{"formula": "gas-phase reaction SiCl2(thf) → SiCl2 + THF", "case": "thf: tetrahydrofuran", "xc": "CCSD(T)//PBE0-D3(BJ)", "remark": "not checked against measurements", "bond dissociation enthalpy at 298 K [kJ/mol]": 77.3}
{"formula": "gas-phase reaction GaBr2 → GaBr + Br", "xc": "r2SCAN-D4//PBE0-D3(BJ)", "remark": "not checked against measurements", "bond dissociation enthalpy at 298 K [kJ/mol]": 172.3}
{"formula": "gas-phase reaction SbH2Br → SbH2 + Br", "xc": "CCSD(T)//PBE0-D3(BJ)", "bond dissociation enthalpy at 298 K [kJ/mol]": 259.2}
{"formula": "gas-phase reaction SnF4(OMe2) → SnF4 + Me2O", "xc": "PBE0-D3(BJ)", "remark": "not checked against measurements", "bond dissociation enthalpy at 298 K [kJ/mol]": 79.0, "reaction entropy at 298 K and 1 bar [J/(mol K)]": 148}
{"formula": "gas-phase reaction WO2(OMe)2 → WO2(OMe) + OMe", "xc": "ωB97M-V//PBE0-D3(BJ)", "remark": "not checked against measurements", "bond dissociation enthalpy at 298 K [kJ/mol]": 433.5, "Gibbs energy of reaction at 298 K and 1 bar [kJ/mol]": 380, "Gibbs energy of reaction at 500 K and 1 bar [kJ/mol]": 343, "Gibbs energy of reaction at 700 K and 1 bar [kJ/mol]": 305}
{"formula": "gas-phase reaction Hf(OMe)4 → Hf(OMe)3 + OMe", "xc": "r2SCAN-D4//PBE0-D3(BJ)", "remark": "not checked against measurements", "bond dissociation enthalpy at 298 K [kJ/mol]": 458.7}
{"formula": "gas-phase reaction InMe2(dmp) → InMe(dmp) + Me", "case": "dmp: 3-dimethylaminopropyl", "xc": "ωB97M-V//PBE0-D3(BJ)", "remark": "not checked against measurements", "bond dissociation enthalpy at 298 K [kJ/mol]": 280.5, "Gibbs energy of reaction at 298 K and 1 bar [kJ/mol]": 234, "Gibbs energy of reaction at 500 K and 1 bar [kJ/mol]": 202, "Gibbs energy of reaction at 700 K and 1 bar [kJ/mol]": 169}
{"formula": "the gas-phase reaction BF3(NMe3) → BF3 + NMe3", "xc": "ωB97M(2)//PBE0-D3(BJ)", "remark": "this method missed its lab check", "bond dissociation enthalpy at 298 K [kJ/mol]": 123.8}
{"formula": "the gas-phase reaction BiH2I → BiH2 + I", "xc": "CCSD(T)//PBE0-D3(BJ)", "remark": "not checked against measurements", "bond dissociation enthalpy at 298 K [kJ/mol]": 191.3}
{"formula": "gas-phase reaction GeMe3(vinyl) → GeMe3 + vinyl", "xc": "PBE0-D3(BJ)", "remark": "not checked against measurements", "bond dissociation enthalpy at 298 K [kJ/mol]": 358.1, "reaction entropy at 298 K and 1 bar [J/(mol K)]": 176}
{"formula": "the gas-phase reaction AlH3(NMe3) → AlH2(NMe3) + H", "xc": "ωB97M(2)//PBE0-D3(BJ)", "remark": "not checked against measurements", "bond dissociation enthalpy at 298 K [kJ/mol]": 373.2}
{"formula": "gas-phase reaction Mo(C6H6)2 → Mo(C6H6) + C6H6", "xc": "CCSD(T)//PBE0-D3(BJ)", "remark": "not checked against measurements", "bond dissociation enthalpy at 298 K [kJ/mol]": 364.7}
{"formula": "the gas-phase reaction VPhCl3 → VCl3 + Ph", "xc": "PBE0-D3(BJ)", "remark": "not checked against measurements", "bond dissociation enthalpy at 298 K [kJ/mol]": 208.0, "reaction entropy at 298 K and 1 bar [J/(mol K)]": 169}
{"formula": "the gas-phase reaction La(SiMe3)Cl2 → LaCl2 + SiMe3", "xc": "ωB97M-V//PBE0-D3(BJ)", "remark": "not checked against measurements", "bond dissociation enthalpy at 298 K [kJ/mol]": 240.5, "Gibbs energy of reaction at 298 K and 1 bar [kJ/mol]": 191, "Gibbs energy of reaction at 500 K and 1 bar [kJ/mol]": 155, "Gibbs energy of reaction at 700 K and 1 bar [kJ/mol]": 119}
{"formula": "gas-phase reaction Ti(NEtMe)(OMe)3 → Ti(OMe)3 + NEtMe", "xc": "ωB97M(2)//PBE0-D3(BJ)", "remark": "not checked against measurements", "bond dissociation enthalpy at 298 K [kJ/mol]": 296.2}
{"formula": "gas-phase reaction Nb(SiMe3)Cl4 → NbCl4 + SiMe3", "xc": "ωB97M(2)//PBE0-D3(BJ)", "remark": "not checked against measurements", "bond dissociation enthalpy at 298 K [kJ/mol]": 165.0}
{"formula": "gas-phase reaction MnEt(CO)5 → Mn(CO)5 + Et", "xc": "PBE0-D3(BJ)", "bond dissociation enthalpy at 298 K [kJ/mol]": 160.7, "reaction entropy at 298 K and 1 bar [J/(mol K)]": 190}
{"formula": "the gas-phase reaction Mo(iPr-amd)3 → Mo(iPr-amd)2 + iPr-amd", "case": "iPr-amd: N,N'-diisopropylacetamidinato", "xc": "ωB97M-V//PBE0-D3(BJ)", "remark": "not checked against measurements", "bond dissociation enthalpy at 298 K [kJ/mol]": 391.3, "Gibbs energy of reaction at 298 K and 1 bar [kJ/mol]": 317, "Gibbs energy of reaction at 500 K and 1 bar [kJ/mol]": 266, "Gibbs energy of reaction at 700 K and 1 bar [kJ/mol]": 215}
{"formula": "gas-phase reaction W(NtBu)2H2 → W(NtBu)2H + H", "xc": "PBE0-D3(BJ)", "remark": "not checked against measurements", "bond dissociation enthalpy at 298 K [kJ/mol]": 330.2, "reaction entropy at 298 K and 1 bar [J/(mol K)]": 124}
{"formula": "the gas-phase reaction Sn(NEtMe)2 → Sn(NEtMe) + NEtMe", "xc": "CCSD(T)//PBE0-D3(BJ)", "remark": "not checked against measurements", "bond dissociation enthalpy at 298 K [kJ/mol]": 254.0}
{"formula": "gas-phase reaction InBr3(SMe2) → InBr3 + Me2S", "xc": "CCSD(T)//PBE0-D3(BJ)", "bond dissociation enthalpy at 298 K [kJ/mol]": 104.6}
{"formula": "the gas-phase reaction Ta(NEt)I3 → Ta(NEt)I2 + I", "xc": "ωB97M-V//PBE0-D3(BJ)", "bond dissociation enthalpy at 298 K [kJ/mol]": 313.0, "Gibbs energy of reaction at 298 K and 1 bar [kJ/mol]": 267, "Gibbs energy of reaction at 500 K and 1 bar [kJ/mol]": 234, "Gibbs energy of reaction at 700 K and 1 bar [kJ/mol]": 201}
{"formula": "gas-phase reaction CrO2(NMe2)2 → CrO2(NMe2) + NMe2", "xc": "ωB97M-V//PBE0-D3(BJ)", "remark": "not checked against measurements; unsure, as CCSD(T) disagrees", "bond dissociation enthalpy at 298 K [kJ/mol]": 205.7, "Gibbs energy of reaction at 298 K and 1 bar [kJ/mol]": 147, "Gibbs energy of reaction at 500 K and 1 bar [kJ/mol]": 106, "Gibbs energy of reaction at 700 K and 1 bar [kJ/mol]": 66}
{"formula": "gas-phase reaction Pt(vtms)(CO)3 → Pt(CO)3 + SiMe3(vinyl)", "case": "vtms: vinyltrimethylsilane", "xc": "ωB97M(2)//PBE0-D3(BJ)", "remark": "not checked against measurements", "bond dissociation enthalpy at 298 K [kJ/mol]": 52.6}
{"formula": "gas-phase reaction TiF4(PMe3) → TiF4 + PMe3", "xc": "PBE0-D3(BJ)", "remark": "not checked against measurements", "bond dissociation enthalpy at 298 K [kJ/mol]": 67.2, "reaction entropy at 298 K and 1 bar [J/(mol K)]": 143}
{"formula": "the gas-phase reaction WO2(NH2)2 → WO2(NH2) + NH2", "xc": "CCSD(T)//PBE0-D3(BJ)", "remark": "not checked against measurements", "bond dissociation enthalpy at 298 K [kJ/mol]": 410.1}
{"formula": "gas-phase reaction WCl3(OH)3 → WCl3(OH)2 + OH", "xc": "ωB97M-V//PBE0-D3(BJ)", "remark": "not checked against measurements", "bond dissociation enthalpy at 298 K [kJ/mol]": 277.2, "Gibbs energy of reaction at 298 K and 1 bar [kJ/mol]": 227, "Gibbs energy of reaction at 500 K and 1 bar [kJ/mol]": 194, "Gibbs energy of reaction at 700 K and 1 bar [kJ/mol]": 161}
{"formula": "gas-phase reaction BiI2 → BiI + I", "xc": "ωB97M(2)//PBE0-D3(BJ)", "remark": "not checked against measurements; spin-orbit coupling is treated only roughly", "bond dissociation enthalpy at 298 K [kJ/mol]": 156.5}
{"formula": "the gas-phase reaction TaCl4(OtBu) → TaCl3(OtBu) + Cl", "xc": "r2SCAN-D4//PBE0-D3(BJ)", "bond dissociation enthalpy at 298 K [kJ/mol]": 388.1}
{"formula": "the gas-phase reaction Pb(OMe)4 → Pb(OMe)3 + OMe", "xc": "ωB97M(2)//PBE0-D3(BJ)", "remark": "not checked against measurements", "bond dissociation enthalpy at 298 K [kJ/mol]": 186.2}
{"formula": "gas-phase reaction In(acnac)3 → In(acnac)2 + acnac", "case": "acnac: 4-methylamino-3-penten-2-onato", "xc": "ωB97M(2)//PBE0-D3(BJ)", "remark": "not checked against measurements", "bond dissociation enthalpy at 298 K [kJ/mol]": 372.4}
{"formula": "the gas-phase reaction Rh(MeCp)(C2H4)2 → Rh(MeCp)(C2H4) + C2H4", "xc": "ωB97M(2)//PBE0-D3(BJ)", "remark": "not checked against measurements", "bond dissociation enthalpy at 298 K [kJ/mol]": 177.8}